First-principles data

Formula  Space group  System  Method  Result
Sc4C2SbTe  P-6m2  (11-20) slab, 8.6-Å-thick slab  r2SCAN+SOC  density of states within about 0.2 eV of the Fermi level 0.147 states/eV per atom
Eu2PI  R-3m  -  PBEsol  density of states within about 0.2 eV of the Fermi level 2.759 states/eV per atom; mean Fermi velocity 0.419 10⁵ m/s; spin polarisation near the Fermi level 96.57 %; largest spin moment on one atom 6.767 μB